Calculated properties

* CH₂CH₂I* → CH₂CHI* + H* on Ir(111): harmonic transition-state theory on rev-vdW-DF2 (remark: this method missed its lab check on barriers) log10 of the forward rate constant in s⁻¹ (200 °C) 2.1, log10 of the forward rate constant in s⁻¹ (300 °C) 4.1, log10 of the forward rate constant in s⁻¹ (400 °C) 5.5, log10 of the backward rate constant in s⁻¹ (300 °C, per site at unit coverages) 3.6
* the reaction cyclo[CH2CHCHCH2CHCHCHCH]* + O* → cyclo[CH2CHCHCHCHCHCHCH]* + OH* on Cu(111): harmonic transition-state theory on rev-vdW-DF2 (remark: this method missed its lab check on barriers) log10 of the forward rate constant in s⁻¹ (200 °C, per site at unit coverages) 10.9, log10 of the forward rate constant in s⁻¹ (300 °C, per site at unit coverages) 11.3, log10 of the forward rate constant in s⁻¹ (400 °C, per site at unit coverages) 11.6, log10 of the backward rate constant in s⁻¹ (300 °C, per site at unit coverages) 4.4
* reaction Ru(C2H5)Cp(CO)2* → RuCp(CO)2* + C2H5* on Ru(0001) precovered with 3.8 NH per nm², 1.59 nm² cell: harmonic transition-state theory on rev-vdW-DF2 (remark: this method missed its lab check on clean surfaces' barriers; may be too fast, as any rise to the separated fragments isn't counted) log10 of the forward rate constant in s⁻¹ (200 °C) 6.5, log10 of the forward rate constant in s⁻¹ (300 °C) 7.8, log10 of the forward rate constant in s⁻¹ (400 °C) 8.7, log10 of the reaction probability per collision from the gas (300 °C, if the layer doesn't block it) 0.0
* the reaction Mo(Cp)* + O* → Mo(cyclo[CCHCHCHCH])* + OH* on Mo(321): harmonic transition-state theory on optB88-vdW//rev-vdW-DF2 (remark: the same calculation in rev-vdW-DF2 missed its lab check on barriers) log10 of the forward rate constant in s⁻¹ (200 °C, per site at unit coverages) 0.8, log10 of the forward rate constant in s⁻¹ (300 °C, per site at unit coverages) 2.9, log10 of the forward rate constant in s⁻¹ (400 °C, per site at unit coverages) 4.5, log10 of the backward rate constant in s⁻¹ (300 °C, per site at unit coverages) 4.5
* loss of one Br atom from adsorbed SiBr₂Cl₂ to the surface, forming SiBrCl₂* and Br*, on Si-terminated MoSi₂(112) in the tetragonal phase: harmonic transition-state theory on rev-vdW-DF2 (remark: this method missed its lab check on barriers) log10 of the forward rate constant in s⁻¹ (200 °C) 8.2, log10 of the forward rate constant in s⁻¹ (300 °C) 9.0, log10 of the forward rate constant in s⁻¹ (400 °C) 9.5, log10 of the backward rate constant in s⁻¹ (300 °C, per site at unit coverages) -4.9, log10 of the reaction probability per collision from the gas (300 °C) -4.1
* the reaction AlHCl2* → AlHCl* + Cl* on Al/Co-terminated CoAl(110): harmonic transition-state theory on r2SCAN+rVV10//rev-vdW-DF2 (remark: the same calculation in rev-vdW-DF2 missed its lab check on barriers; the slab's lower magnetic state isn't used) log10 of the forward rate constant in s⁻¹ (200 °C) 12.0, log10 of the forward rate constant in s⁻¹ (300 °C) 12.1, log10 of the forward rate constant in s⁻¹ (400 °C) 12.2, log10 of the backward rate constant in s⁻¹ (300 °C, per site at unit coverages) 8.1, log10 of the reaction probability per collision from the gas (300 °C) 0.0
* reaction Ti(N(CH3)2)2Cl* → Ti(N(CH3)2)2* + Cl* on Si-terminated C54-TiSi2(111): harmonic transition-state theory on RPBE//rev-vdW-DF2 log10 of the forward rate constant in s⁻¹ (200 °C) 7.8, log10 of the forward rate constant in s⁻¹ (300 °C) 8.7, log10 of the forward rate constant in s⁻¹ (400 °C) 9.4, log10 of the backward rate constant in s⁻¹ (300 °C, per site at unit coverages) 11.4
* conversion of surface-bound cyclo[C(O)CCHCH₂CCHCHCH₂] to cyclo[C(O)CCHCHCCHCHCH₂] by O adatoms, with OH* as co-product, on Rh(211): harmonic transition-state theory on r2SCAN+rVV10//rev-vdW-DF2 (remark: the same calculation in rev-vdW-DF2 missed its lab check on barriers; the slab's lower magnetic state isn't used) log10 of the forward rate constant in s⁻¹ (200 °C, per site at unit coverages) 1.3, log10 of the forward rate constant in s⁻¹ (300 °C, per site at unit coverages) 3.2, log10 of the forward rate constant in s⁻¹ (400 °C, per site at unit coverages) 4.6, log10 of the backward rate constant in s⁻¹ (300 °C, per site at unit coverages) -1.8